First-principles data

| compound | case | theory | activation entropy at 298 K and 1 bar relative to the separated reactants on the singlet surface [J/(mol K)] | vibrational zero-point component of Δ‡H on the singlet PES referenced to the separated reactants [kJ/mol] |
|---|---|---|---|---|
| the gas-phase oxidative addition Rh(C2H4)2(acac) + SiH2Cl2 → Rh(SiH2Cl)(C2H4)2(acac)Cl | acac: acetylacetonate | ωB97X-D3(BJ) | -185.5 | 5.1 |